PBEsol gives CaNiN [P4/mmm] an intrinsic resistivity at 300 K of 3.7 μΩ·cm.

PBEsol predicts that Hf₂ReRh [Fm3̄m] has an intrinsic resistivity at 300 K of 8.9 μΩ·cm.

PBEsol gives Zr₂BSe MAX phase an intrinsic resistivity at 300 K of 31.7 μΩ·cm.

PBEsol predicts that LuGa₃ [Pm3̄m] has an intrinsic resistivity at 300 K of 11.6 μΩ·cm. When it is measured, the resistivity is 11.2 μΩ cm (AuCu3 type, single crystal, 300 K, four-probe dc).

r²SCAN predicts that Zr₃NiO [Cmcm] has an intrinsic resistivity at 300 K of 68.4 μΩ·cm.

r²SCAN predicts that NiAs-type TiSb [P63/mmc] has an intrinsic resistivity at 300 K of 35.8 μΩ·cm.

r²SCAN gives KAlSi [P4/nmm] an intrinsic resistivity at 300 K of 89.1 μΩ·cm.

PBEsol gives LaAu [Pnma] an intrinsic resistivity at 300 K of 65.3 μΩ·cm.

r²SCAN gives InPb [P4/nmm] an intrinsic resistivity at 300 K of 26.2 μΩ·cm.

r²SCAN predicts that Y₂ON [R3̄m] has an intrinsic resistivity at 300 K of 14.9 μΩ·cm.

PBEsol gives ScTi₂N₃ [Immm] an intrinsic resistivity at 300 K of 15.9 μΩ·cm.

r²SCAN predicts that Ca₂N [P3̄m1] has an intrinsic resistivity at 300 K of 8.7 μΩ·cm.

PBEsol predicts that Zr₆CoBi₂ [P6̄2m] has an intrinsic resistivity at 300 K of 62.7 μΩ·cm.

r²SCAN gives Ca₂Cu₃Ga [Cm] an intrinsic resistivity at 300 K of 35.1 μΩ·cm.

r²SCAN gives Y₂RhAl [Fm3̄m] an intrinsic resistivity at 300 K of 29.1 μΩ·cm.

PBEsol gives ordered Zr₀.₇₅Ti₀.₂₅N [Pm3̄m] an intrinsic resistivity at 300 K of 16.9 μΩ·cm.

PBEsol predicts that LiCa2Pd2 [Immm] has an intrinsic resistivity at 300 K of 6.4 μΩ·cm.

r²SCAN predicts that ThB₆ [Pm3̄m] has an intrinsic resistivity at 300 K of 6.7 μΩ·cm.

PBEsol predicts that NbBeB [P6̄m2] has an intrinsic resistivity at 300 K of 13.6 μΩ·cm.

r²SCAN gives OsB [P6̄m2] an intrinsic resistivity at 300 K of 7.8 μΩ·cm.

PBEsol predicts that Ba₂Ag₃Cd [Imm2] has an intrinsic resistivity at 300 K of 34.9 μΩ·cm.

r²SCAN gives NbCoP₂ [P6₃/mmc] an intrinsic resistivity at 300 K of 19.9 μΩ·cm.

r²SCAN predicts that ZrSiTe [P4/nmm] has an intrinsic resistivity at 300 K of 19.0 μΩ·cm.

r²SCAN predicts that HfZnGaAl [Pmmm] has an intrinsic resistivity at 300 K of 7.2 μΩ·cm.

PBEsol predicts that Ba₂Pt [R3̄m] has an intrinsic resistivity at 300 K of 22.7 μΩ·cm.

PBEsol predicts that ordered Rb₀.₅K₀.₅Cu₂Si [R3̄m] has an intrinsic resistivity at 300 K of 18.1 μΩ·cm.

r²SCAN gives ThIr₂B₂C [I4/mmm] an intrinsic resistivity at 300 K of 17.4 μΩ·cm.

PBEsol predicts that LiBaSn₃ [I4mm] has an intrinsic resistivity at 300 K of 29.1 μΩ·cm.

r²SCAN predicts that CaPdCu₂Zn₂ [Amm2] has an intrinsic resistivity at 300 K of 10.4 μΩ·cm.

PBEsol predicts that Ca₂RhH₆ [Fm3̄m] has an intrinsic resistivity at 300 K of 15.6 μΩ·cm.

r²SCAN gives ScTaC2 [R-3m] an intrinsic resistivity at 300 K of 18.1 μΩ·cm.

r²SCAN predicts that Pt₃In [I4/mmm] has an intrinsic resistivity at 300 K of 18.1 μΩ·cm.